{"compound": "cubic Hf4Ir4Bi3Sb", "space_group": "#215", "method": "r²SCAN-L", "mixing energy relative to HfIrSb and HfIrBi in the F-43m structure [meV atom⁻¹]": 3.005}